First-principles data

Zr₄W₄Al₃Ga (Amm2, orthorhombic) by SOGGA11 -> E_form -0.3 eV atom⁻¹